The (10-10) facet of Y2Pt4InAl [P-3m1] (film thickness 3.8 Å) was studied in HSE (remark: doubtful), where its density of states within about 0.2 eV of the Fermi energy equals 0.492 states/eV per atom.

Sc2As [P-62m] was studied in r2SCAN+rVV10, where its density of states within about 0.2 eV of the Fermi energy equals 1.060 states/eV per atom.

Within GAM, a freestanding sheet of MnPSe4 [C2/m] (layer count 1) is found to have a density of states within about 0.2 eV of the Fermi energy of 0.367 states/eV per atom, a spin polarization around the Fermi energy of 8.20 % and a maximum local spin moment of 3.249 Bohr magnetons.

The (110) facet of HfAuCuZn [F-43m] (film thickness 4.5 Å) was studied in GGA-PBEsol, where its density of states within about 0.2 eV of the Fermi energy equals 0.604 states/eV per atom.